DFT results

Al3Os2 (space group I4/mmm, #139), O at a vacancy of Os near Os on Al's site, replacing one 4e Al atom by DFT (PBEsol) (remark: not checked against measurements) -> formation energy relative to that of off-center O on Al's site, at the 4e Al site -0.75 eV